DFT results

Compound, Symmetry, System, Method, Strain energy [meV per atom], Half-trace of the in-plane stress tensor (compression negative) [GPa]
chalcopyrite-type CuPN2, -, "(001) plane strained biaxially by +2.4%, remaining dimensions unchanged", PET-MAD-S 1.6 (machine-learned potential), 13.14, 8.635
trigonal Hg4Mg2SSe5, P3m1, "(0001) plane strained biaxially by -3%, remaining dimensions unchanged", DFT-PBEsol, 19.17, -3.913
chalcopyrite ZnSiP2, I-42d, -1.6% biaxial strain in the (001) plane, PET-OMat-S+D3(BJ) (machine-learned potential), 4.438, -2.441
cubic Co7Pt intermetallic, Fm-3m, ε_biax = +3% in the (001) plane, EAM (force field), 6.323, 2.563